First-principles data

crystal; system; theory; remark; free-surface segregation energy from a substitutional site in bulk MoSi2 (negative if bound) (solute on the MoSi2 fracture surface) [eV]
Al at a Si site of the coincidence interface joining the (110) face of tetragonal MoSi2 to the (0001) face of β-Si3N4; interfacial solute density of one atom per 0.53 nm², 3:1 surface cells in coincidence at 29.9°, Si3N4 side strained by 3.1% and 2.8%; r2SCAN; "not checked against measurements; an idealized interface, with no sites tried inside the Si3N4; the fracture surfaces are metastable"; -0.21